aqueous cleavage of the Si-H bond of Si(OSiH3)3-H (a cluster model of silicon's native oxide) by F⁻ with NH4⁺, 3 additional explicit water molecules, 1 M preassociated etchant, associative pathway; ωB97M-V/C-PCM//B3LYP-D4 (remark: this method missed its lab check); relative Gibbs energy of the pre-reactive complex (25 °C, separated reactants as zero) 35.0 kJ mol⁻¹; free energy of the Si–F bond-forming transition state TS1 relative to the isolated reactants at 25 °C 39.0 kJ mol⁻¹; ΔG of the adduct intermediate with respect to the separate reactants at 25 °C 26.4 kJ mol⁻¹; ΔG‡ of TS2 measured from the separated reactants at 25 °C (Si–H scission and 2 H transfers) 79.5 kJ mol⁻¹; relative Gibbs energy of the post-reaction complex (25 °C, separated reactants as zero) -64.9 kJ mol⁻¹
gas-phase ion-pair formation e⁻ + GeH2(OH) → GeH2⁺ (as loosely held pieces) + OH⁻ + e⁻; B2GP-PLYP-D3(BJ)//ωB97X-D3(BJ) (remark: not checked against measurements); thermochemical onset at 0 K 10.20 eV
amorphous SiO2 with 4.1 OH per nm², H2O adsorbed on a full inhibitor layer of HCOOH (bound by HCOOH + OH* → CHO2* + H2O; 4.1 per nm²), 1.45 nm² cell, gas at 10 Pa; transition-state theory on rev-vdW-DF2//r²SCAN+rVV10 (remark: r2SCAN+rVV10 missed its lab check on layers' densities and losses; one patch of a glass that a learned potential made; the reference surface relaxed to a lower form; the slab has a lower form); log10 θ<sub>eq</sub> of the intact molecule at 250 °C, neglecting reactions -6.4
bare amorphous Al2O3, HfCl4 adsorbed, 1.11 nm² cell; r²SCAN+rVV10 (remark: one patch of a glass that a learned potential made); difference in cell dipole moment, after minus before adsorption (positive if its positive end points outward) -0.34 e Å; zero-point correction to the adsorption energy, ΔE<sub>ZPE</sub> 0.03 eV; entropy change upon adsorption within the harmonic approximation, T = 250 °C, p = 1 bar -188 J/(mol K)
C<sub>2</sub>H<sub>2</sub> adsorbate on NiSi<sub>2</sub>(111), Si-terminated; rev-vdW-DF2 (remark: this method missed its lab check on binding energies); Gibbs free energy change on adsorption (harmonic) at 200 °C and 10 Pa -0.61 eV; Gibbs free energy change on adsorption (harmonic) at 300 °C and 10 Pa -0.34 eV; Gibbs free energy change on adsorption (harmonic) at 400 °C and 10 Pa -0.08 eV
amorphous 1:4:1 indium-gallium-zinc oxide, O atom (of a hydroxyl; neighbours Ga at 1.92 Å (which has 5 O), Ga at 2.04 Å (5 O), In at 2.55 Å (6 O); H at 0.991 Å; 0.99 Å from the defect) at interstitial H (charge -1; as a hydroxyl; nearest metals Ga at 2.4 Å, Ga at 2.5 Å, In at 2.6 Å, Ga at 2.7 Å and In at 2.9 Å); HSE06 ΔSCF on r²SCAN geometries (remark: a learned potential made the glass; metals trap two of the electrons, and in HSE06 such forms are almost never as stable as charge +1; includes a lasting rearrangement of the glass; without the cell's charged background, about 0.2 eV higher per unit of positive charge); O 1s BE shift vs. mean O BE of the defect-free film 1.37 eV
perovskite-phase SrZrO<sub>3</sub>, (001) thin film, -2% in-plane biaxial strain, P21/m, pseudocubic setting with a ≤ b, single domain, clamped cell, 0 K; r²SCAN+rVV10 with PBEsol's Born charges and ε∞ (remark: not checked against measurements); lowest principal static dielectric constant 25.7; intermediate principal value of the static permittivity tensor 28.9; largest eigenvalue of the static dielectric tensor 42.1
sublimation 1/2 Al2(NHtBu)2(NMe2)4(s) → AlC8H22N3(g), molecular crystal, SG P21/c, 2 f.u./primitive cell; rev-vdW-DF2 (remark: this method missed its lab check on differences between like compounds; this functional's sublimation energies depend on the pseudopotentials); sublimation energy excluding zero-point and thermal contributions 186.7 kJ mol⁻¹; latent heat of sublimation at 298 K, estimated by subtracting 2RT from the static energy 181.7 kJ mol⁻¹